[HSEsol] Zr-Ni-Sn compound ZrNi2Sn (P6_3/mmc, no. 194): DOS within ~0.2 eV of EF = 0.522 states/eV per atom